DFT results

IO2 (iodine dioxide) (P21/c) | r²SCAN+rVV10 | elastic constant (C46) -1.1 GPa